ordered In₀.₅Al₁.₅Te₃ (Cm) by r²SCAN -> heat of formation -0.51 eV/atom
Ba3GeSi2O9 (Cm) by r²SCAN -> heat of formation -2.96 eV/atom
FeMnMoO₆ (I2₁2₁2₁) by PBE -> heat of formation -1.59 eV/atom
AuBr (gold(I) bromide) (Cmme) by r²SCAN+D4 -> heat of formation -0.13 eV/atom; vs measured: AuBr (phase not stated): formation enthalpy -14 kJ/mol, or -0.0726 eV/atom (298 K)
Mn3O4 (Cmmm) by r²SCAN+U -> heat of formation -1.94 eV/atom; vs measured: Mn3O4 (I41/amd): formation enthalpy -1387 kJ/mol (298 K)
rhombohedral EuMo₆S₈ by PBE -> heat of formation -0.93 eV/atom
Co₁₅Cu₂Lu₂ (C2/m) by r²SCAN -> heat of formation -0.07 eV/atom
S₂SeY₂ (Immm) by r²SCAN -> heat of formation -2.34 eV/atom
Cl₆MoRbV (P312) by r²SCAN+U+rVV10 -> heat of formation -1.63 eV/atom
LuPb3 (I4/mmm) by r²SCAN -> heat of formation -0.23 eV/atom
O₂RbY (R3̄m) by HSE06 -> heat of formation -2.77 eV/atom
AlAsBeTe (Pca2₁) by r²SCAN+rVV10 -> heat of formation -0.51 eV/atom